Computed values

[rev-vdW-DF2] Si(001)-(2×1) slab with the remaining surface sites passivated by hydrogen, band of the wag of GeH2 bonded to two Si (mixed with the twist of GeH2 bonded to two Si; one mode per cell) at the reacting site before the step Cl* + H* → HCl(g) (with one atom from each of two neighbouring top atoms that aren't dimerised (SiH-Cl and GeH-H); each site atom also has an outer H), simulation cell of 2.4 nm² (remark: not checked against measurements): IR band intensity per simulation cell (electric field along the surface normal) = 0.0 km/mol
[rev-vdW-DF2] Ge(100)-(2×1)-H phase with all dimers doubly occupied as H–Ge–Ge–H, band of the torsion of CH3 bonded to N (4 modes per cell) at the reacting site after the step Ge-H* + Hf(NEtMe)4 → Ge-Hf(NEtMe)3* + HNEtMe, simulation cell of 1.3 nm² (remark: not checked against measurements; the product may have lower forms): IR band intensity per simulation cell (electric field along the surface normal) = 4.9 km/mol
[rev-vdW-DF2] OH-covered monoclinic HfO2(-111) (2.3 terminal OH nm⁻², 2.3 bridging OH nm⁻²), band of the symmetric Hf-O stretch of OH bonded to two Hf (mixed with the symmetric Hf-O stretch of O bonded to two Hf; skeletal bend at Hf bonded to two Cl and three O; one mode per cell) at the reacting site before the step (O)2HfCl2* + H2O → (O)2HfCl(OH)* + HCl (earlier: HfCl4 binds at O-H and loses Cl as HCl, then the grafted group loses Cl as HCl to another O-H), simulation cell of 1.3 nm² (remark: not checked against measurements; less sure, as it couples to atoms that were held): IR band intensity per simulation cell (electric field along the surface normal) = 5.5 km/mol
[DFT-PBEsol] β-Si3N4(0001) (NH2: 6.0 nm⁻², NH: 6.0 nm⁻²), band of the symmetric N-H stretch of NH2 bonded to Mo (one mode per cell) at the reacting site after the step N-MoF5* + NH3 → N-MoF4(NH2)* + HF (earlier: MoF6 binds at N-H and loses F as HF; one surface proton had also moved), simulation cell of 1.5 nm² (remark: not checked against measurements; the product may have lower forms; rough, from few k-points): in-plane IR intensity per cell (x + y) = 25 km/mol
[r2SCAN+rVV10] α-cristobalite SiO2(101) with a single-silanol density of 4.9 nm⁻², band of the Si-O stretch of OH bonded to Hf and Si (mixed with the motion of the slab's own bonds; one mode per cell) at the reacting site after the step O-HfCl3* + H2O → O-HfCl2(OH)* + HCl (earlier: HfCl4 binds at O-H and loses Cl as HCl), simulation cell of 1.6 nm² (remark: not checked against measurements; the product may have lower forms): IR band intensity per simulation cell (electric field along the surface normal) = 40 km/mol
[DFT-PBEsol] AlN(0001) with OH and H2O coadsorbed in a 3:1 ratio and occupying all top-layer Al sites, band of the O-H stretch of hydrogen-bonded OH2 bonded to Al (the 5th highest in wavenumber of 6 such; one mode per cell), simulation cell of 1.0 nm² (remark: not checked against measurements; the slab has an unscreened polarization field; rough, from few k-points): in-plane IR intensity per cell (x + y) = 2500 km/mol
[r2SCAN+rVV10] hydroxylated α-Al2O3(0001), with 15.3 bridging OH per nm², band of the O-H stretch of hydrogen-bonded OH bonded to two Al and Mo (the higher in wavenumber of 2 such; one mode per cell) at the reacting site after the step O-H* + MoOCl4 → O-MoOCl3* + HCl, 1.4 nm² cell (remark: not checked against measurements; the product may have lower forms): IR band intensity per simulation cell (electric field along the surface normal) = 3.5 km/mol
[DFT-PBEsol] hydroxylated β-Ga2O3(010) bearing 5.8 terminal OH and 5.8 μ-OH per nm², band of the torsion of OH bonded to Ga (the higher in wavenumber of 2 such; 2 modes per cell), simulation cell of 1.4 nm² (remark: not checked against measurements): IR band intensity per simulation cell (electric field along the surface normal) = 1.2 km/mol